First-principles data

compound; symmetry; method; calculated bandgap energy [eV]
Nb4SiC2P; P-6m2, hexagonal; DFT (r2SCAN); 0.00